compound  system  method  remark  shortest bond of Ti [Å]  largest displacement of Ti from its ideal site [Å]  shortest bond of Y [Å]
anatase TiO2 with 2 Y for Ti and 1 O vacancy in 24 formula units  lowest arrangement found, stress-free, space group Pm  r²SCAN+rVV10  not checked against measurements  1.745  0.30  2.124